DFT results

Q: What does HISS give for Fe_{Al} (next to 9 Al and 3 Mo) in MoAl5 in C2/c (1 in 30)?
A: The DOS within ~0.4 eV of E_F is 0.138 states/eV per atom, the spin polarization ratio near the Fermi energy is -1.86 %, the net spin magnetic moment per cell is 2.952 μB and the largest local magnetic moment (spin contribution) is 2.870 μB.

Q: What does r²SCAN give for neutral Vac_{Ag} in LaAu2AgAl2 in P-3m1 (24-atom cell, from the pure elements)?
A: The E_f is 0.72 eV.

Task: estimate the GGA-PBEsol result for a slab model of the (110) surface of Co3Pt2Al (about 8 Å thick ({110} on the underlying tetragonal axes), with Cu for the outermost Al).
Answer: work function 5.10 eV

Task: estimate the r²SCAN+SOC result for Hf2PtAu in P2_1/m.
Answer: DOS within ~0.2 eV of E_F 0.535 states/eV per atom

Task: estimate the HSE06+D3(BJ) result for Sb4Te3 in C2/m.
Answer: calculated E_gap (HOMO-LUMO) 0.039 eV

Task: estimate the r²SCANh result for KSb2Se4 in P-1.
Answer: calculated largest energy gap near the Fermi level 1.568 eV and calculated E_gap (HOMO-LUMO) 1.568 eV

Q: What does SCAN give for a neutral Y vacancy in MgYPd2 in P4/mmm (32-atom cell, from the pure elements) (remark: doubtful: it includes the strain energy of another functional's geometry)?
A: The E_f is 2.70 eV.

Q: What does r²SCAN give for Sr4CuAg3Zn2 in Cm?
A: The cell volume per atom is 26.7 Å3/atom.

Task: estimate the GGA-PBEsol result for a neutral Al interstitial in Ba3Au4Al4 in I-42m (33-atom cell).
Answer: DOS within ~0.4 eV of E_F 0.555 states/eV per atom

Q: What does r²SCAN give for CaMgCu(10-10) in P-62m (19.5 Å film)?
A: The calculated band gap E_g is 0.00 eV.

Task: estimate the PET-MAD-S 1.6 (machine-learned potential) result for Pt_{Ge} in A15 Cr3Ge (1 in 8).
Answer: energy of substitution 0.09 eV

Q: What does r²SCAN+rVV10 give for Mo_{V} in Sc3VO7 in C222_1 (1 in 4)?
A: The energy of substitution is 1.73 eV.

Task: estimate the GGA-PBEsol result for Cs2CaClI3(010) in Immm (9.1 Å film).
Answer: EA 1.70 eV

Task: estimate the optB88-vdW result for neutral Vac_{Sn} (site 2 of 3) in SrNb6Sn6 in P6/mmm (26-atom cell).
Answer: DOS within ~0.4 eV of E_F 0.726 states/eV per atom

Task: estimate the GGA-PBEsol result for a neutral C interstitial in Ti6Ga2C in P4/mmm (36-atom cell).
Answer: DOS within ~0.4 eV of E_F 0.876 states/eV per atom

Task: estimate the HISS+SOC result for In5PAs2Sb2(100) in Imm2 (8.8 Å film).
Answer: calculated smallest valence-to-conduction band gap at the same k-point 1.636 eV

Task: estimate the MACE-MPA-0 (machine-learned potential) result for RbInP in C2/m.
Answer: cell volume per atom 30.3 Å3/atom

Q: What does GGA-PBEsol give for Cs2SO3 in P-3m1?
A: The directionally averaged hole effective mass (harmonic mean) is 2.144 m_0.

Q: What does HSE give for P_{S} (site 1 of 4) in Li2CoGeS4 in Pc (1 in 16)?
A: The energy of substitution is 2.55 eV.

Task: estimate the r²SCAN+SOC result for Y_{Ca} in BaCa in R-3m (1 in 16).
Answer: DOS within ~0.4 eV of E_F 1.442 states/eV per atom

Task: estimate the HSE result for Rb4BeP2(11-20) in R-3m (5.7 Å film).
Answer: calculated smallest valence-to-conduction band gap at the same k-point 0.893 eV

Q: What does r²SCAN-L give for neutral Ti_{Cr} in Ti2Cr2C3N in R-3m (32-atom cell, from the pure elements) (remark: doubtful: it includes the strain energy of another functional's geometry)?
A: The E_f is -2.18 eV.

Q: What does GGA-PBEsol give for a neutral Sc vacancy in Sc2CoNiGa10 in P4/mmm (28-atom cell)?
A: The DOS within ~0.4 eV of E_F is 0.349 states/eV per atom.

Task: estimate the PET-MAD-S 1.6 (machine-learned potential) result for the (100) surface of Fr2WOCl5 in I4mm (10.7 Å film).
Answer: surface energy γ 0.19 J m-2

Q: What does DFT-LDA give for V2AlGa2 in P1 (remark: doubtful: it includes the strain energy of another functional's geometry)?
A: The mixing energy relative to V2Al3 and V2Ga3 in the C2/m structure is -13.10 meV/atom.

Task: estimate the GGA-PBEsol result for neutral Vac_{Si} (next to 1 C) in Sn2Si2CGe3 in Cmm2 (32-atom cell, from the pure elements).
Answer: E_f 2.64 eV

Task: estimate the WC result for Ca2Fe2Ge2N(010) in C2/m (9.8 Å film).
Answer: DOS within ~0.2 eV of E_F 0.711 states/eV per atom

Task: estimate the r²SCAN+rVV10 result for Ni2GaO4 in I4_1/amd.
Answer: DOS within ~0.4 eV of E_F 0.400 states/eV per atom, spin polarization ratio near the Fermi energy 95.93 % and largest local magnetic moment (spin contribution) 1.349 μB

Q: What does GGA-PBEsol give for neutral Vac_{Mg} in KMgBi in P4/nmm (24-atom cell, from the pure elements) (remark: doubtful)?
A: The E_f is 2.07 eV.

Task: estimate the GGA-PBEsol result for ErPb15S16 in Im-3m.
Answer: largest local magnetic moment (spin contribution) 2.421 μB

Task: estimate the HSE result for Sr_{Ba} in Ruddlesden-Popper Ba2ZrO4 (1 in 10) (remark: doubtful: it includes the strain energy of another functional's geometry).
Answer: energy of substitution 0.09 eV

Q: What does DFT-LDA give for Ge_{Sb} in Sr2Rh5Sb4 in Fmmm (1 in 12) (remark: doubtful: a reported test of magnetic order or of stability may not show what is said of it)?
A: The DOS within ~0.4 eV of E_F is 0.543 states/eV per atom.